Calculated properties

According to r2SCAN meta-GGA, a (105)-oriented OsCoNdSi₂ surface (I4̄m2, No. 119) (non-spin-polarized) has a surface energy per unit area of 1.9 J/m2.